Simulation summary

| Compound | Symmetry | System | measured | Method | Calculated band-gap energy [eV] |
|---|---|---|---|---|---|
| orthorhombic selenium dioxide | Ama2, orthorhombic | - | - | HSE | 5.01 |
| Sr2MgSb2 | Cmc21 | - | - | GGA-PBEsol | 0.77 |
| monoclinic bismuth sulfobromide | P2$_{1}$/m, monoclinic | - | BiSBr (SbSI type, Pnma): band gap = 1.88 eV | GW (G0W0@PBE) | 2.39 |
| RuIr2 | Cmcm | on the lattice of RuCu2 | - | r²SCAN-L | 0.00 |
| orthorhombic NbWAlCu | Pmm2, orthorhombic | - | - | r²SCAN+SOC | 0.00 |
| hexagonal ordered Mo$_{0.5}$W$_{0.5}$N | P$\bar{6}$m2, hexagonal | at the lattice parameters of ZrWN$_{2}$ | - | r²SCAN | 0.00 |
| trigonal W$_{4}$V$_{2}$CN$_{5}$ | P3m1, trigonal | at the lattice parameters of Nb$_{4}$V$_{2}$CN$_{5}$ | - | HSE | 0.00 |
| orthorhombic ordered YSc$_{0.5}$In$_{0.5}$N$_{2}$ | Cmmm, orthorhombic | -3% uniaxial deformation along [010], cell otherwise fixed | - | rVV10 | 0.78 |
| tetragonal ordered MgS$_{0.8}$Se$_{0.2}$ | I4/mmm, tetragonal | - | - | HISS | 4.10 |
| tetragonal ordered Sr$_{0.5}$Ca$_{1.5}$HgGe | P$\bar{4}$m2, tetragonal | - | - | HSE | 0.15 |
| orthorhombic ordered Cd$_{0.5}$Mg$_{0.5}$S$_{0.5}$Te$_{0.5}$ | Pmm2, orthorhombic | (100) biaxial strain, ε = -2.25% | - | HSE | 1.73 |
| hexagonal MgCdZnO$_{3}$ | P6$_{3}$mc, hexagonal | - | - | N12-SX | 2.20 |
| monoclinic Zn$_{3}$Al | C2/m, monoclinic | - | - | HSE | 0.00 |
| YIn2AlN4 | Pm | - | - | SCAN | 1.04 |
| rhombohedral Ga$_{7}$P$_{2}$As$_{3}$Sb$_{2}$ | R3m, rhombohedral | - | - | HSE | 0.33 |
| rhombohedral La$_{2}$CoNiO$_{6}$ | R$\bar{3}$, rhombohedral | - | - | HSE | 1.70 |
| orthorhombic V$_{2}$Zn$_{5}$Fe | C222, orthorhombic | - | - | DFT-LDA | 0.00 |
| tetragonal ordered Cd$_{2}$Sn$_{0.5}$Si$_{0.5}$O$_{4}$ | I$\bar{4}$, tetragonal | at the lattice parameters of Zn$_{4}$SnSiO$_{8}$ | - | HSE | 2.37 |
| marcasite-type RuAs2 | Pnnm | +3% uniaxial strain along [001], other dimensions held | unstrained RuAs2 (Pnnm): band gap = 0.8 eV | r²SCAN | 0.53 |
| rhombohedral Ca$_{2}$GaIO$_{6}$ | R3, rhombohedral | - | - | HSE | 4.49 |
| zircon-type bismuth vanadate | - | (001) biaxial strain, ε = -0.8% | - | HSE | 3.65 |
| Rh4SiP | R-3m | - | - | HSE | 0.00 |
| GeSn2S6 | R-3 | - | - | HSE06+D3(BJ) | 2.02 |
| orthorhombic TaTiCN | Pmn2$_{1}$, orthorhombic | - | - | revTPSS | 0.00 |
| calcium ferrite-type strontium indate | - | - | band gap = 3.6 eV (tunnel structure) | HSE | 3.49 |
| C54 TiSi2 | Fddd | +1.6% biaxial strain in the (100) plane, other dimensions held | unstrained TiSi2 (face-centred orthorhombic, Fddd): band gap = 0 eV (a metal, no gap) | HSE | 0.00 |
| zinc-blende cadmium sulfide | - | (111) biaxial strain, ε = +3% | unstrained CdS (zincblende, F-43m): band gap = 2.4 eV (300 K, direct) | HSE | 1.83 |
| rhombohedral BaMg$_{2}$As$_{2}$O$_{8}$ | R$\bar{3}$, rhombohedral | - | - | DD-RSH-CAM+SOC | 8.10 |
| cubic Zr$_{4}$CN$_{3}$ | Pm$\bar{3}$m, cubic | - | - | LDA (VWN) | 0.00 |
| monoclinic Sc$_{6}$As$_{2}$PSe$_{3}$ | C2/m, monoclinic | +1.2% uniaxial deformation along [100] | - | HSE03 | 0.00 |
| Cd2Hg2SeS2Te | Pm | - | - | HSE | 0.58 |
| tetragonal TaIrRhZn | I$\bar{4}$m2, tetragonal | +1.5% uniaxial deformation along [001], cell otherwise fixed | - | GGA-PBEsol | 0.00 |